Simulation summary

1. tetragonal Al1 Ga3 P4 (space group I-42m, tetragonal): full matrix elements in PBEsol, on HSE06's bands electron mobility from full matrix elements 280 cm²/(V s)
2. γ-dicalcium silicate: DFT (r2SCAN) electronic permittivity by r2SCAN 2.83
3. TiTa3 (space group Immm): DFT (r2SCAN) (remark: the magnetic order is undecided) largest atomic moment 0.47 μB, magnetisation 0.00 T, size of the spin polarisation at Fermi level 0.00 %, lead of parallel spins over the best other order -4 meV per magnetic atom
4. tetragonal Hg1 Li2 Tl1(114) (space group P4/mmm, tetragonal): r2SCAN+rVV10 surface energy 0.7 J/m2
5. monoclinic Ca1 Cu2 S3 Se1 Si1(010) (space group Cm, monoclinic): DFT (r2SCAN) surface energy 0.6 J/m2
6. CClF3 (space group Cmc21), (110) surface: r2SCAN+rVV10 surface energy 0.1 J/m2
7. monoclinic Ca1 O6 Ru1 Sr1 Y1(10-1) (space group Pc, monoclinic): DFT (r2SCAN) surface energy 1.3 J/m2
8. Y4AsS3 (space group I4/mmm): DFT (r2SCAN) formation energy -2.2 eV/atom
9. tetragonal O8 Si1 Ti3 (space group I-42m, tetragonal): DFT (r2SCAN) density 4.48 g/cm³, energy above competing phases 133 meV/atom, cohesive energy 6.57 eV/atom
10. rhombohedral dibarium nitride (space group R-3m, rhombohedral): G₀W₀@r2SCAN narrowing of the bands at the Fermi level by G0W0 from r2SCAN -1 %, occupied bandwidth by G0W0 from r2SCAN 3.11 eV, quasiparticle weight Z at the Fermi level by G0W0 from r2SCAN 0.616
11. monoclinic Hg2 La5(011) (space group C2/c, monoclinic): DFT (r2SCAN) work function 2.9 eV
12. monoclinic Sc1 Te8 Zr4(10-1) (space group C2/m, monoclinic): DFT (r2SCAN) surface energy 0.4 J/m2
13. ZnAlBS4 (space group I-4): Boltzmann equation in r2SCAN+rVV10 ratio of the best direction's lattice thermal conductivity to the worst's at 300 K by the Boltzmann equation in r2SCAN 1.26, lattice thermal conductivity in its worst direction at 300 K by the Boltzmann equation in r2SCAN 13.35 W/(m K), mean width of the phonons, as a share of their frequency, in r2SCAN with dispersion forces at 300 K 1.0 %, mean lattice thermal conductivity at 300 K by the Boltzmann equation in r2SCAN 14.49 W/(m K)
14. tetragonal In4 S3 Sb1 (space group I4/mmm, tetragonal): r2SCAN+rVV10 shear modulus 27 GPa, Young's modulus 71 GPa
15. orthorhombic indium oxybromide (space group Pmmn, orthorhombic), temperature: 300: HSE06+D3 lattice thermal conductivity in its best direction at 300 K by the Boltzmann equation in HSE06 7.32 W/(m K), mean lattice thermal conductivity with one isotope of each element at 300 K by the Boltzmann equation in HSE06 5.14 W/(m K), share of the heat-carrying phonons' scattering that is by four-phonon collisions at 300 K by the Boltzmann equation in HSE06 21.8 %, free path beyond which half of the heat is carried at 300 K by the Boltzmann equation in HSE06 14.7 nm, lattice thermal conductivity along a at 300 K by the Boltzmann equation in HSE06 7.32 W/(m K), lattice thermal conductivity along b at 300 K by the Boltzmann equation in HSE06 7.24 W/(m K)
16. tetragonal zinc tin antimonide (space group I-42d, tetragonal): r2SCAN with spin-orbit coupling band gap by r2SCAN with spin-orbit coupling 0.04 eV